Compound; Space group; Theory; Volume [Å³ per atom]
In3CdBa; I-4m2; r2SCAN; 29.5
PbThSe; P4/nmm; PBEsol; 26.6
CoSn; P6/mmm; r2SCAN; 16.7
ThTlNS; P-3m1; HSE06; 24.3
Os3Pr2B5; C2; r2SCAN; 14.1
γ′-PdFe3N; -; r2SCAN; 11.4
Cd2Ni3S2; R-3m; PBEsol; 15.6
RbTa(PO4)2; C2/c; r2SCAN; 15.9